Computed values

Task: estimate the r2SCAN+rVV10 result for the reaction Hf-N + HF → Hf-F + H-N of one molecule with one Hf-N bond in amorphous Hf2Si2O5N2 (at one 2.22 Å bond picked as typical, with the attacked Hf bonded to 3 O and 4 N, and the leaving N to 4 Hf at angles of 94°, 112° and 113° to the bond, before the molecule comes) (remark: a learned potential made the glass).
Answer: Bader effective charge of the Hf being attacked 2.52 e and Bader charge on the leaving N atom -1.71 e

Task: estimate the r2SCAN+rVV10 result for the reaction Hf-O + HCl → Hf-Cl + H-O of one molecule with one Hf-O bond in amorphous-phase HfSiO₄ (at one 2 Å bond picked for a low transition state, with the attacked Hf bonded to 6 O, and the leaving O to 1 Si and 1 Hf at an angle of 164° to the bond, before the molecule comes) (remark: a learned potential made the glass).
Answer: Bader effective charge of the Hf being attacked 2.65 e and Bader charge on the leaving O atom -1.49 e

Q: What does r2SCAN+rVV10 give for the reaction Hf-O + H2 → Hf-H + H-O of one molecule with one Hf-O bond in amorphous-phase HfO₂ (at one 2.17 Å bond picked as typical, with the attacked Hf bonded to 7 O, and the leaving O to 4 Hf at angles of 101°, 106° and 130° to the bond, in the product) (remark: a learned potential made the glass; other bonds change too; the attacked bond doesn't fully break)?
A: The Bader effective charge of the Hf being attacked is 2.57 e, the Bader charge on the leaving O atom is -1.32 e, the partial charge (Bader) on the attacking H of the molecule is -0.52 e and the Bader effective charge of the H atom that undergoes transfer is 0.64 e.